DFT results

hexagonal La₂O₃, nearest-neighbor Hf_La–Oᵢ pair, charge -1, C3 but nearly C3v symmetry, local vibrational mode: the 4th highest of 4, mainly a stretch of Hf-O; r2SCAN (remark: the structure may be metastable in r2SCAN; may lie within the host's longitudinal optical band); share of the mode's kinetic energy (on an O 3.02 Å from the defect's O) 0.07